According to r²SCAN+rVV10, the ligand transfer F* + HBr → Br* + HF, which hands Br to a top Sc atom (originally bonded to 5 F) on ScF₃(100) at its fivefold site (in-plane supercell area: 1.62 nm2) (remark: the saddle covers only a later part of the step; the saddle may be that of another motion) has a Bader charge of the reacting Sc atom at the transition state of 2.24 e, a Bader charge of the reacting F atom at the transition state of -0.74 e, a Bader charge of the reacting H atom at the transition state of 0.75 e and a Bader charge of the reacting Br atom at the transition state of -0.66 e.